Calculated properties

formula, system, method, result
As_Mo in Mo(110) (site depth 2.1 Å), -, rev-vdW-DF2, vertical position of As above the clean surface's outermost atoms -2.17 Å; As displacement from the ideal lattice site 0.04 Å; shortest As–Mo distance 2.68 Å; Bader charge on As -0.63 e; maximal displacement magnitude among host atoms 0.07 Å
bare W(110), "reaction HfCl4 → HfCl3* + Cl* at a full inhibitor layer of trimethoxy(phenyl)silane (bound by SiPh(OMe)3 → SiC9H13O3* + ½ H2; 1.3 per nm²), 1.48 nm² cell", r2SCAN+rVV10, transition-state Hf–Cl distance (reacting atoms) 3.84 Å; transition-state Cl–W distance (reacting atoms) 2.57 Å